Computed values

When Hg3 Mg1 S2 Te2 (Pm, no. 6) (biaxially strained by -0.8% in the (001) plane) is calculated with PBEsol, the strain-induced change in total energy is 0.705 meV/atom and the average in-plane stress (tensile positive) is -0.485 GPa.
When hexagonal gallium phosphide (biaxially strained by -0.75% in the (10-10) plane) is calculated with GFN1-xTB (tight binding), the strain-induced change in total energy is 1.150 meV/atom and the average in-plane stress (tensile positive) is -1.102 GPa.
We ran PET-OMAD-S (machine-learned potential) on Be1 S1 Te2 Zn2 (P63mc, no. 186) (biaxially strained by +3% in the (11-20) plane, cell otherwise fixed) and found that its strain-induced change in total energy is 17.44 meV/atom and its average in-plane stress (tensile positive) is 3.761 GPa.
When Al1 In3 N4 (P-43m, no. 215) (biaxially strained by +2% in the (001) plane, cell otherwise fixed) is calculated with GFN1-xTB (tight binding), the strain-induced change in total energy is 6.771 meV/atom and the average in-plane stress (tensile positive) is 3.258 GPa.
When Ag1 As1 Cl6 Fr2 (Fm-3m, no. 225) (biaxially strained by -2.4% in the (001) plane) is calculated with MS-B86bl, the strain-induced change in total energy is 1.623 meV/atom and the average in-plane stress (tensile positive) is -0.480 GPa.
We ran BEEF-vdW on Ag2 C3 Cu1 N3 S3 (Cm, no. 8) (biaxially strained by +3.6% in the (001) plane) and found that its strain-induced change in total energy is 5.101 meV/atom and its average in-plane stress (tensile positive) is 1.062 GPa.
When hafnon (hafnium silicate) (uniaxially strained by +1.5% along [001], zero transverse strain) is calculated with PBEsol, the strain-induced change in total energy is 3.310 meV/atom and the uniaxial normal stress (compression negative) is 6.977 GPa.
We ran PET-OMAD-S+D3(BJ) (machine-learned potential) on Be1 S5 Zn4 (I-4m2, no. 119) (biaxially strained by -1.2% in the (001) plane) and found that its strain-induced change in total energy is 1.678 meV/atom and its average in-plane stress (tensile positive) is -1.287 GPa.
When t-zirconia (sheared by +3% between the [100] and [001] axes) is calculated with rigid-ion Morse (force field) (remark: doubtful), the strain-induced change in total energy is 3.437 meV/atom and the tangential stress is 3.326 GPa.
We ran HSE06 on Mo4 W5 (P-3m1, no. 164) (sheared by +4.5% between the [1-100] and [0001] axes) (remark: doubtful) and found that its strain-induced change in total energy is 17.02 meV/atom.
When F6 In1 Na1 Rb2 (I4/m, no. 87) (biaxially strained by +1.2% in the (110) plane) is calculated with BLYP+D3(BJ) (remark: doubtful), the strain-induced change in total energy is 1.110 meV/atom and the average in-plane stress (tensile positive) is 0.972 GPa.
When Co1 Ge1 Mg1 (P4/nmm, no. 129) (biaxially strained by +0.75% in the (001) plane) is calculated with PET-OMAD-S (machine-learned potential), the strain-induced change in total energy is 0.955 meV/atom and the average in-plane stress (tensile positive) is 1.359 GPa.